{"compound": "Ge (germanium)", "system": "interstitial arsenic (As_i) diffusion, path: the lowest for long-range travel, charge +1", "method": "HSE06", "migration barrier [eV]": 0.21}
{"compound": "AlMe2Cl adsorbed on hydroxylated wurtzite ZnO(0001), with 5.6 bridging OH per nm²", "system": "coverage 0.92 per nm², intact", "method": "RPBE-D3//r2SCAN+rVV10", "remark": "not checked against measurements; the slab has an unscreened polarization field; at best metastable, as a reacted form is lower in r2SCAN+rVV10; a bond of the surface opens", "adsorption energy (against half a free [AlMe2Cl]2 molecule) [eV]": -2.34}
{"compound": "the reaction H2O* → OH* + H* on Al-terminated RuAl(100) precovered with 20.5 O per nm²", "system": "1.07 nm² cell", "method": "harmonic transition-state theory on optB88-vdW//rev-vdW-DF2", "remark": "the same calculation in rev-vdW-DF2 missed its lab check on clean surfaces' barriers; the layer has a lower arrangement that the search missed; the barrier may be too high, as the path starts above the reactants' lowest state; the surface itself rearranges; the layer rearranges into a higher form than its reference, and a lower one may exist; may include a further rebuilding of the surface", "log10 of the reaction probability per collision from the gas (300 °C, if the layer doesn't block it)": -9.8}
{"compound": "N_O in amorphous In-Ga-Zn-O (In:Ga:Zn = 1:2:1)", "system": "charge 0, with N bonded to Ga at 1.96 Å, Ga at 1.97 Å, Zn at 2.06 Å, In at 2.15 Å", "method": "r2SCAN", "remark": "a learned potential made the glass", "Bader charge of that N [e]": -1.30}
{"compound": "amorphous InGaZnO4 generated with a cooling rate of 270 K/ps", "system": "Zn atom (neighbours O at 1.79, 1.84 and 2.07 Å; nearest metal In at 2.94 Å; 2.11 Å from the defect) at an O vacancy (charge +2; the missing O was bonded to 1 In, 1 Ga and 1 Zn; nearest metals Zn at 2.1 Å, In at 2.5 Å, Ga at 3.0 Å, Ga at 3.1 Å and Ga at 3.5 Å)", "method": "HSE06 on r2SCAN geometries", "remark": "such values missed their lab check; a learned potential made the glass; the sign means little, as η is near 1", "quadrupole coupling C_Q of ⁶⁷Zn [MHz]": -53.9, "field-gradient asymmetry η": 0.88}
{"compound": "loss of one H atom from adsorbed CH3C(CH3)N to the Co/Si-terminated CoSi(100) surface, leaving CH3C(CH2)N* and H*", "method": "harmonic transition-state theory on optB88-vdW//rev-vdW-DF2", "remark": "the same calculation in rev-vdW-DF2 missed its lab check on barriers", "log10 of the forward rate constant in s⁻¹ (200 °C)": 2.7, "log10 of the forward rate constant in s⁻¹ (300 °C)": 4.3, "log10 of the forward rate constant in s⁻¹ (400 °C)": 5.4, "log10 of the backward rate constant in s⁻¹ (300 °C, per site at unit coverages)": 9.6}
{"compound": "loss of one I atom from adsorbed AlClI3 to the Al/Ir-terminated IrAl(110) surface, leaving AlClI2* and I*", "method": "RPBE//rev-vdW-DF2", "remark": "this method puts whole depositions too far uphill; a bond is so stretched that an adsorbate may be little more than its pieces", "reaction energy (each species adsorbed separately) [eV]": -0.66}
{"compound": "elementary step SiHCH3* + * → SiCH3* + H* on TaSi2(10-12) with Si termination", "method": "harmonic transition-state theory on optB88-vdW//rev-vdW-DF2", "remark": "the same calculation in rev-vdW-DF2 missed its lab check on barriers", "log10 of the backward rate constant in s⁻¹ (300 °C, per site at unit coverages)": 10.9}
{"compound": "third transition state in the aqueous cleavage of the Si-O bond of Si-OH at a corner of the cage Si4O6, whose other corners bear H (a cluster model of SiO2) by HF2⁻", "system": "3 further explicit waters, etchant at 1 mol/L, associative path; at this point: Si-O breaks and H transfer", "method": "ωB97M-V/SMD//B3LYP-D4", "Si-O Wiberg bond order (bond to the leaving group)": 0.09, "intrinsic atomic orbital charge on the central Si [e]": 1.88, "intrinsic atomic orbital charge on the leaving O [e]": -0.80}
{"compound": "a free-standing (10-10) film of 6 cation layers cut from wurtzite (P63mc) GaN", "system": "2×1 cell, with 1 NH3 taken up on each face per 33 Å² cell", "method": "r2SCAN+rVV10", "remark": "not checked against measurements", "mean bond length in cation layer 1 (counted from the surface, mean of both faces) [Å]": 1.923, "mean bond length in cation layer 2 (counted from the surface, mean of both faces) [Å]": 1.949, "mean bond length in cation layer 3 (counted from the surface, mean of both faces) [Å]": 1.948}
{"compound": "amorphous SiO2 surface with OH at an areal density of 4.1 nm⁻²", "system": "B atom (in BH2; bonded to 2 H, and to O of the surface) of reacted BH3 (split into BH2 (on O) and H (on Si)), areal coverage of 0.69 per square nanometer", "method": "PBEsol ΔSCF on r2SCAN+rVV10 geometries", "remark": "not checked against measurements; one small patch, and a learned potential made the glass; the surface is metastable, as it has a lower form; other products may be lower", "core-level B 1s binding-energy shift (relative to B bonded to 3 H in gaseous BH3) [eV]": -0.89}
{"compound": "elementary step MoOI3* + * → MoI3* + O* on Mo3Si(110) with Si termination", "method": "r2SCAN+rVV10//rev-vdW-DF2", "remark": "this method puts whole depositions too far uphill", "reaction energy (each species adsorbed separately) [eV]": -0.06}
{"compound": "gas-phase reaction Sc(iPr)3 → ScH(iPr)2 + propene", "method": "r2SCAN-D4//PBE0-D3(BJ)", "remark": "not checked against measurements", "reaction enthalpy at 298 K [kJ/mol]": 104.3}
{"compound": "cleavage of the Si–Si bond in the Si cluster model SiH2(OH)-SiF3 by aqueous HF2⁻", "system": "associative pathway, 3 additional explicit waters, etchant concentration 1 mol/L", "method": "LC-ωPBE-D3(BJ)/SMD//B3LYP-D4", "remark": "this method missed its lab check", "Gibbs energy barrier at 25 °C (largest rise from the reactants or any minimum reached first) [kJ/mol]": 44.9, "log10 of the Eyring rate per bond in s⁻¹ (25 °C, 1 mol/L of etchant)": 4.9}
{"compound": "InAs (indium(III) arsenide)", "system": "nitrogen on the arsenic site, electrically neutral", "method": "HSE06", "on-site force constant of N (in any direction) [eV/Å²]": 10.3}
{"compound": "V_O defect in amorphous In-Ga-Zn oxide, In/Ga/Zn = 2/1/1", "system": "O environment 1In + 2Ga, 4-site mean, EF at the conduction band edge, with respect to ½O2", "method": "HSE06", "remark": "a learned potential made the glass; not checked against measurements; some of its traps are shallow in r2SCAN, and may ionise in a larger cell", "formation energy (charge 0) [eV]": 3.58}